{"compound": "trigonal MgThUO6", "space_group": "P-31c", "method": "DFT-r2SCAN", "formation enthalpy [eV atom⁻¹]": -3.5}